Cu2F5Li (Cmcm, no. 63) / r2SCAN shifted to the HSE06 gap / refractive index n (λ → ∞): 1.51 / high-frequency dielectric constant: 2.29 / refractive index at a wavelength of 589 nm: 1.53 / double refraction at long wavelengths: 0.158 / birefringence (λ = 589 nm): 0.179 / Abbe no.: 38
BaGdLiS3 (Cmcm, no. 63) / r2SCAN / largest local spin moment inside an integration sphere: 6.96 Bohr magnetons / E(best non-AM order) − E(best AM order): -1.0 meV per magnetic atom
AgCuF6Pt (P42nm, no. 102) / r2SCAN+U / Pt–F nearest-neighbor distance: 1.97 angstrom / Cu–F nearest-neighbor distance: 2.15 angstrom / Ag–F nearest-neighbor distance: 2.30 angstrom
C2Sc7Sn3 (Cmmm, no. 65) / r2SCAN / volume per atom: 19.4 Å^3/atom
CoMnSb (P4/nmm, no. 129) / r2SCAN / reflectance at 450 nm: 43 % / reflectance at 550 nm: 42 % / reflectance at 633 nm: 47 % / reflectance at 650 nm: 46 %
BaGe2Zn6 (P4/mmm, no. 123) / r2SCAN / ⟨V_Bader⟩(Ba): 26.0 Å3 / ⟨V_Bader⟩(Zn): 15.4 Å3 / ⟨V_Bader⟩(Ge): 24.3 Å3
brushite (CaHPO4·2H2O) / HSE06 / calculated smallest valence-to-conduction band separation at the same k-point: 7.44 eV / calculated band gap in the presence of spin-orbit coupling: 7.41 eV
F2HgNi (Fdd2, no. 43) / r2SCAN+U / volume per atom: 16.5 Å^3/atom
BrCl6HTc (P1, no. 1) / r2SCAN+rVV10 / main component V_zz of the EFG tensor at Tc: 6.40 ×10²¹ V/m² / η of the EFG at Tc: 0.05 / modulus of the technetium nuclear quadrupole coupling e²Qq/h: 20.0 MHz / maximum technetium nuclear quadrupole resonance (NQR) frequency: 3.33 MHz / main component V_zz of the EFG tensor at H: 1.05 ×10²¹ V/m² / η of the EFG at H: 0.16
AgCrO6Se2 (Pna21, no. 33) / r2SCAN+U shifted to the HSE06 gap / real part of the refractive index for E ∥ a at 589 nm: 2.00 / real part of the refractive index for E ∥ b at 589 nm: 2.09 / refractive index n in the crystallographic c direction at λ = 589 nm: 2.05
AsS3Sr (P1, no. 1) / r2SCAN+rVV10 / E above hull: 102 meV per atom / atomization energy per atom: 3.86 eV atom⁻¹ / crystallographic density D_x: 3.12 g/cm^3
CuInSn4 (C2/c, no. 15) / r2SCAN / L*: 92 / redness (a*): 0.00 / color parameter b*: 0.00 / colour coordinate C* (CIELAB): 0.00